First-principles data

Ti5GaAl4 [P4/mmm]
functional: DFT (r2SCAN)
shear modulus G: 79.5 GPa
Young's modulus (Y): 196 GPa
Poisson's ratio: 0.23
theoretical density: 4.34 g/cm3
K: 123 GPa
universal anisotropy factor A_U: 0.81

Sc5BiSb4 [Immm]
functional: r2SCAN+rVV10
ε″ (interband, 3 eV): 15
ε″ (interband, 5 eV): 7.3

CsCo2PuCl8 [R32]
functional: r2SCAN+U
volume: 29.7 Å³/atom

Zn4Al5 [I4/mmm]
functional: DFT (r2SCAN)
reflectance (λ = 450 nm): 87 %
reflectance (λ = 550 nm): 82 %
reflectance (λ = 633 nm): 72 %
reflectance (λ = 650 nm): 71 %

Sc3Mn4Ge4 [Immm]
functional: DFT (r2SCAN)
Sc 3d PDOS per atom integrated over occupied states: 1.9
band center ε_3d − E_F of occupied Sc states: -1.99 eV
Mn 3d PDOS per atom integrated over occupied states: 5.7
band center ε_3d − E_F of occupied Mn states: -2.97 eV
Ge 4s PDOS per atom integrated over occupied states: 1.4
band center ε_4s − E_F of occupied Ge states: -9.23 eV

V2Ni9Cu [P4/mmm]
functional: DFT (r2SCAN)
ε″ (interband, 0.5 eV): 51
ε″ (interband, 0.75 eV): 79
ε″ (interband, 1 eV): 77
ε″ (interband, 1.25 eV): 63
ε″ (interband, 1.5 eV): 64
ε″ (interband, 2 eV): 44

LaRhPd2Al4 [R-3m]
functional: DFT (r2SCAN)
hyperbolic bandwidth: 0.00 eV
average imaginary part of the interband relative permittivity (800–2500 nm): 36

KMg(NH)(NH2) [Pnma]
functional: DFT (r2SCAN)
m_e*: 0.43 mₑ

Y3Ag4Zn2 [Amm2]
functional: DFT (r2SCAN)
real part of the dielectric function at 633 nm: -0.36
ε″(633 nm): 18

La2PdTe3 [Pnma]
functional: r2SCAN+rVV10
nearest-neighbour bond length d(Pd–Te): 2.63 Å
nearest-neighbour bond length d(La–Te): 3.27 Å

PtRuO4 [Cmmm]
functional: DFT (r2SCAN)
K_0: 264 GPa

CuZnSe2 [Cm]
functional: DFT (r2SCAN)
real part of the dielectric function at 633 nm: -0.16
ε″(633 nm): 1.3

Sr5Ga2F16 [Ccce]
functional: DFT (r2SCAN)
electron effective mass along the a axis: 0.56 mₑ
electron effective mass along b: 0.57 mₑ
conduction-band effective mass along c: 0.58 mₑ

NaLi2RhH6 [P-3m1]
functional: DFT (r2SCAN)
volume: 11.6 Å³/atom

BaCa2V2O8 [R-3]
functional: r2SCAN shifted to the HSE06 gap
E_onset (direct absorption, α = 1/μm): 5.44 eV
calculated absorption onset energy minus bandgap: 0.05 eV
E_onset (direct absorption, α = 10/μm): 5.46 eV
direct absorption coefficient at 589 nm: 0.00 per μm
ideal solar cell efficiency for a 0.5 μm thick absorber with direct absorption only: 0.0 %

Ca2LaMn2O7 [Cmcm]
functional: r2SCAN+U
total magnetic moment per atom: 0.00 μB/atom

FeRhPtCu [F-43m]
functional: DFT (r2SCAN)
Fe 3d PDOS per atom integrated over occupied states: 6.4
band center ε_3d − E_F of occupied Fe states: -3.61 eV
Rh 4d PDOS per atom integrated over occupied states: 8.5
band center ε_4d − E_F of occupied Rh states: -2.42 eV
Pt 5d PDOS per atom integrated over occupied states: 9.1
band center ε_5d − E_F of occupied Pt states: -3.54 eV

Tl2SiS3 [P-1]
functional: r2SCAN+rVV10
average Bader volume of Tl: 30.0 Å3
average Bader volume of Si: 5.7 Å3
average Bader volume of S: 29.7 Å3

SnSbAs2 [Cm], 121Sb Mössbauer spectrum
functional: r2SCAN+rVV10
Sb isomer shift relative to InSb: -3.74 mm/s
electric quadrupole interaction parameter eQV_zz for antimony: 1.80 mm/s
antimony electric field gradient (V_zz): -4.10 ×10²¹ V/m²
electric field gradient asymmetry η at the antimony nucleus: 0.07

Y2Mg3In4 [Cmce]
functional: DFT (r2SCAN)
unscreened Drude plasma frequency ħω_p: 3.38 eV
minimum unscreened plasma energy over polarizations: 2.65 eV
lowest plasmon energy: 11.90 eV
quasi-static Q_LSPR (−ε_1/ε_2) at 633 nm: 0.27
fraction of incident sunlight absorbed by an opaque specimen: 36 %
visible light transmittance of a 10 nm film: 20 %

(NH4)2ReCl6 [Fm-3m]
functional: r2SCAN+rVV10
total magnetic moment per atom: 0.00 μB/atom

Cs2FeVS4 [Fddd]
functional: r2SCAN+rVV10
S 3p PDOS per atom integrated over occupied states: 4.8
occupied S 3p band center relative to the valence band maximum: -2.83 eV

TlEuMo2O8 [Pbcn]
functional: DFT (r2SCAN)
density of states effective mass for electrons: 5.3 mₑ
electron effective density of states (Nc) at 300 K: 3e+20 cm^-3
spacing of the two lowest conduction bands in the spin channel of the CBM: 0.00 eV
absolute energy difference between the majority- and minority-spin conduction band edges: 3.29 eV
effective hole mass: 4.8 mₑ
hole DOS mass m_dh: 5.8 mₑ

Rb2CaPuO6 [Fm-3m]
functional: hybrid DFT (HSE06)
calculated E_gap: 2.43 eV

Na3Ca2YbBiSb2 [Amm2]
functional: r2SCAN+rVV10
m_e*: 0.31 mₑ

C19H16BrNO [P21]
functional: r2SCAN+rVV10
N 2p PDOS per atom integrated over occupied states: 3.5
occupied N 2p band center relative to the valence band maximum: -6.02 eV
Br 4p PDOS per atom integrated over occupied states: 5.0
occupied Br 4p band center relative to the valence band maximum: -3.10 eV

La2OSeCl2 [Pmc21]
functional: r2SCAN+SOC
hole-band spin splitting: 0.00 meV
spin splitting of the conduction band: 0.00 meV

Rh4Pt4Sn [I4/mmm]
functional: DFT (r2SCAN)
real part of the dielectric function at 633 nm: -16
ε″(633 nm): 25

ZrVO4 [I41md]
functional: r2SCAN+U
m_e*: 1.70 mₑ

BaPtCuGa [R3m]
functional: DFT (r2SCAN)
volume: 23.3 Å³/atom

Na5V3Cl12 [P-62m]
functional: r2SCAN+U
intraband plasma frequency: 0.53 eV
square root of the mean-square Fermi velocity: 0.84 ×10⁵ m/s
product of resistivity and mean free path: 154 ×10⁻¹⁶ Ω m²
lowest free-carrier plasma energy: 0.14 eV
plasma frequency along the direction where it is highest: 0.89 eV
figure of merit ρλ along the optimal transport axis: 54.1 ×10⁻¹⁶ Ω m²

Fe2CuZn [Cmm2]
functional: DFT (r2SCAN)
Zn quadrupolar coupling constant C_Q (absolute value): 7.53 MHz
highest NQR transition frequency for Zn: 2.04 MHz